Simulation summary

Compound	Space group	Functional	Mean electron effective mass [electron masses]
perovskite CsCaH3	Pm-3m	PBEsol	0.44